compound, space group, case, method, theoretical smallest direct gap [eV]
C5FeO5, C2/c, at 0.5 GPa, DD-PBE0, 6.739
CsK2TlCl4, P2/m, +1% biaxial strain in the (010) plane, GGA-PBEsol, 4.063